We ran DFT-r2SCAN on Hf6MnAs2 in No. 189 and found that its magnetic moment is 0.22 μB/atom.
We ran HSE12s on a (001) film of LuVO4 (about 8 Å thick (on the ordered crystal's own axes), with Se for the outermost O) and found that its magnetic moment is 0.17 μB/atom.